DFT results

BaSrTi2O6 [R3m], +1.5% biaxial strain in the (0001) plane
functional: rigid-ion Morse (force field)
remark: doubtful
V/N: 13 Å3/atom